First-principles data

compound; symmetry; case; functional; remark; result
Al3AgSc3Ge2; P-62m, no. 189; -; vdW-DF3-opt2; -; density of electronic states g(E) within roughly 0.2 eV on either side of the Fermi level 0.563 states/eV per atom
(1 0 0) Nb2TaGe2 surface; P4/mbm, no. 127; film 6.8 angstroms in thickness; GGA-PBEsol; -; density of electronic states g(E) within roughly 0.2 eV on either side of the Fermi level 0.971 states/eV per atom
GaYGe; P3m1, no. 156; -; HSE; -; density of electronic states g(E) within roughly 0.2 eV on either side of the Fermi level 0.139 states/eV per atom
(11-20) Ni4PdCo2 surface; R-3m, no. 166; film 3.8 angstroms in thickness; r2SCAN+rVV10; -; "density of electronic states g(E) within roughly 0.2 eV on either side of the Fermi level 1.004 states/eV per atom; spin polarization near the Fermi level -66.66 %; largest single-site spin moment (m_max) 2.158 Bohr magnetons"
V2AuS4; Imm2; -; HSE; -; density of electronic states g(E) within roughly 0.2 eV on either side of the Fermi level 0.487 states/eV per atom
(1 0 0) SnIr2Sr2 surface; C2/c, no. 15; film 9.9 angstroms in thickness; GGA-PBEsol; -; density of electronic states g(E) within roughly 0.2 eV on either side of the Fermi level 0.827 states/eV per atom
Co2DySi2; I4/mmm, no. 139; -; r²SCAN; -; "density of electronic states g(E) within roughly 0.2 eV on either side of the Fermi level 0.588 states/eV per atom; spin polarization near the Fermi level -22.56 %; largest single-site spin moment (m_max) 4.882 Bohr magnetons"
Y6Bi3TeSe2; C2/m; (010) surface, 6.4 Å film; HSE; -; density of electronic states g(E) within roughly 0.2 eV on either side of the Fermi level 0.315 states/eV per atom
Al2CuCo2; I4/mmm, no. 139; -; rMS-RPBEl; -; "density of electronic states g(E) within roughly 0.2 eV on either side of the Fermi level 0.616 states/eV per atom; spin polarization near the Fermi level -49.28 %; largest single-site spin moment (m_max) 1.341 Bohr magnetons"
(1 1 0) Au4Pt5 surface; I4/mmm, no. 139; film 12.0 angstroms in thickness; vdW-DF3-opt2; -; density of electronic states g(E) within roughly 0.2 eV on either side of the Fermi level 1.025 states/eV per atom
(1 0 0) ZnCoIr2 surface; I-4m2, no. 119; film 3.7 angstroms in thickness; r²SCAN; -; "density of electronic states g(E) within roughly 0.2 eV on either side of the Fermi level 0.765 states/eV per atom; spin polarization near the Fermi level 25.88 %; largest single-site spin moment (m_max) 1.950 Bohr magnetons"
Al8In; I4/mmm, no. 139; -; r²SCAN; -; density of electronic states g(E) within roughly 0.2 eV on either side of the Fermi level 0.401 states/eV per atom
Ru3Al2B2; Cmmm; (100) surface, 7.6 Å film; vdW-DF3-opt2; -; density of electronic states g(E) within roughly 0.2 eV on either side of the Fermi level 0.538 states/eV per atom
Y5Te; -; (110) film, about 13 Å thick, with La for the outermost Y; vdW-DF-cx; -; density of electronic states g(E) within roughly 0.2 eV on either side of the Fermi level 1.322 states/eV per atom
(0 1 0) NiTaP surface; Pnma, no. 62; film 5.3 angstroms in thickness; HISS+SOC; -; density of electronic states g(E) within roughly 0.2 eV on either side of the Fermi level 0.468 states/eV per atom
(10-10) HfSc2B6 surface; P6/mmm, no. 191; film 18.8 angstroms in thickness; r2SCAN+SOC; -; density of electronic states g(E) within roughly 0.2 eV on either side of the Fermi level 0.270 states/eV per atom
(11-20) AgPd surface; P-6m2, no. 187; film 4.2 angstroms in thickness; optB88-vdW; -; density of electronic states g(E) within roughly 0.2 eV on either side of the Fermi level 0.850 states/eV per atom
Cu3AgRu2; Amm2, no. 38; -; r2SCAN+SOC; -; density of electronic states g(E) within roughly 0.2 eV on either side of the Fermi level 1.062 states/eV per atom
(1 1 0) Ir3Ru surface; P4/mmm, no. 123; film 9.5 angstroms in thickness; HSE; doubtful; density of electronic states g(E) within roughly 0.2 eV on either side of the Fermi level 0.786 states/eV per atom
(0 0 1) Rh2B surface; Pnnm, no. 58; film 7.9 angstroms in thickness; GGA-PBEsol; -; density of electronic states g(E) within roughly 0.2 eV on either side of the Fermi level 1.056 states/eV per atom
(0001) In3Mg4 surface; P63/m, no. 176; film 7.9 angstroms in thickness; LDA; doubtful; density of electronic states g(E) within roughly 0.2 eV on either side of the Fermi level 0.408 states/eV per atom
ScY2Te2; P4/mbm, no. 127; -; GGA-PBEsol; -; "density of electronic states g(E) within roughly 0.2 eV on either side of the Fermi level 0.930 states/eV per atom; Hill-averaged shear modulus GH 34.95 GPa; aggregate Young's modulus Y (VRH) 90.45 GPa; elastic tensor component C11 96.66 GPa; elastic tensor component C12 69.24 GPa; elastic tensor component C13 51.53 GPa"
CoGaGe; P4/nmm; (100) surface, 9.8 Å film; BEEF-vdW; -; "density of electronic states g(E) within roughly 0.2 eV on either side of the Fermi level 0.515 states/eV per atom; largest single-site spin moment (m_max) 0.000 Bohr magnetons"
NiFe5; -; (010)-oriented film, t_film ≈ 15 Å, surface ∥ parent {110}_cubic, outermost Fe → Mn; GGA-PBEsol; doubtful; "density of electronic states g(E) within roughly 0.2 eV on either side of the Fermi level 1.281 states/eV per atom; spin polarization near the Fermi level 9.20 %; largest single-site spin moment (m_max) 3.126 Bohr magnetons"